Simulation summary

We ran RPBE//rev-vdW-DF2 on the reaction Ru(EtCp)(dmpd)* → Ru(EtCp)* + dmpd* on Ru(10-15) precovered with 5.9 CO per nm² (1.69 nm² cell, dmpd: 2,4-dimethylpentadienyl) (remark: the barrier may be too high, as the path starts above the reactants' lowest state; any barrier to entering the layer is left out; only an estimate, as no saddle converged; the top lies below the separated reactants or products) and found that its energy of the transition state relative to the gas-phase reactant is 0.70 eV.
We ran r2SCAN+rVV10//rev-vdW-DF2 on SiH3SiHSiH3 on N(CH3)2-covered C54 TiSi2(111) (Si-terminated, initially 3.7 N(CH3)2/nm²) (in-plane cell area 1.36 nm²) (remark: the same calculation in rev-vdW-DF2 missed its lab check on clean surfaces; the surface itself rearranges; the layer rearranges into a higher form than its reference, and a lower one may exist) and found that its formation energy (against SiH4(g) and H2(g)) is 0.28 eV and its change in adsorption energy from the clean surface (positive if weaker) is 0.95 eV.
We ran r2SCAN on molybdenum substituted for aluminum at the coincidence interface of RuAl(110) and oxygen-terminated alpha-quartz SiO2(0001) (one solute atom per 1.26 nm², with SiO2 strained 1.1% and -1% to fit a 10:6 surface-cell match at 0° rotation) (remark: this method missed its lab check; an idealized interface, with no sites tried inside the SiO2; the partner has distorted; may not be fully relaxed; the host has moments that may be an artifact; the interface was relaxed in a higher electronic state; the conductor would break within itself first; the fracture surfaces are metastable; the bare oxygen-rich face may have a lower form) and found that its Rice-Wang change in the work of separation per solute atom (negative if embrittling) (solute on the RuAl fracture surface) is 0.02 eV and its change in the work of separation per area (solute on the RuAl fracture surface) is 0.00 J/m².
We ran harmonic transition-state theory on rev-vdW-DF2 on the reaction SiHCH3* → CH3* + SiH* on Si/Ti-terminated Ti5Si3(0001) (remark: this method missed its lab check on barriers; the program warned about an electronic state; the barrier may be too low, as DFT didn't follow the whole path) and found that its log10 of the forward rate constant in s⁻¹ (200 °C) is 3.0, its log10 of the forward rate constant in s⁻¹ (300 °C) is 5.0, its log10 of the forward rate constant in s⁻¹ (400 °C) is 6.3 and its log10 of the backward rate constant in s⁻¹ (300 °C, per site at unit coverages) is 0.3.